Calculations on Al<sub>3</sub>GdCaO<sub>7</sub> (space group P2<sub>1</sub>) with r2SCAN meta-GGA yield an opposite-spin valence band edge below the VBM of 0.06 eV and a conduction band edge splitting ΔE<sub>c</sub> between spin channels of 0.02 eV.

With r2SCAN+rVV10, we obtain for Pu<sub>3</sub>TeCl<sub>7</sub> (space group P3m1) an opposite-spin valence band edge below the VBM of 0.94 eV and a conduction band edge splitting ΔE<sub>c</sub> between spin channels of 1.64 eV.

With r2SCAN+U, we obtain for CaMnTiP<sub>3</sub>O<sub>12</sub> (space group Cc) an opposite-spin valence band edge below the VBM of 0.92 eV and a conduction band edge splitting ΔE<sub>c</sub> between spin channels of 1.09 eV.

Calculations on YbOBr (space group P4/nmm) with r2SCAN+rVV10 yield an opposite-spin valence band edge below the VBM of 0.23 eV and a conduction band edge splitting ΔE<sub>c</sub> between spin channels of 4.36 eV.

With r2SCAN+rVV10, we obtain for K2La2PaSe6 (space group C2/m) an opposite-spin valence band edge below the VBM of 1.81 eV and a conduction band edge splitting ΔE<sub>c</sub> between spin channels of 0.11 eV.

Calculations on FeTi<sub>3</sub>Sb<sub>2</sub>P<sub>6</sub>O<sub>24</sub> (space group R3) with r2SCAN+U yield an opposite-spin valence band edge below the VBM of 0.45 eV and a conduction band edge splitting ΔE<sub>c</sub> between spin channels of 0.05 eV.